Simulation summary

reaction Ir(EtCp)(chd)* → Ir(cyclo[CH2CHCHCHCHCH])(EtCp)* + H* on Ir(211) precovered with 7.7 CO per nm², 1.82 nm² cell, chd: 1,3-cyclohexadiene by rev-vdW-DF2 (remark: this method missed its lab check on clean surfaces' barriers; an adsorbate's ring lies on the surface, and has nearly left its metal) → forward activation barrier from the adsorbed reactant 0.44 eV
(CH₃)₃CNH₂* dissociation to CH₃C(CH₂)(CH₃)NH₂* + H* on NH/Ru(0001) with 7.9 NH species/nm², 1.02 nm² cell by r²SCAN+rVV10//rev-vdW-DF2 (remark: the same calculation in rev-vdW-DF2 missed its lab check on clean surfaces' barriers; the layer rearranges into a higher form than its reference, and a lower one may exist) → forward activation barrier from the adsorbed reactant 0.79 eV
reaction Rh(C2H4)2(Cp)* → Rh(C2H4)2* + (Cp)* on Rh(111) precovered with 3.8 NH per nm², 1.57 nm² cell by rev-vdW-DF2 (remark: this method missed its lab check on clean surfaces' barriers; only an estimate, as no saddle converged) → forward activation barrier from the adsorbed reactant 0.95 eV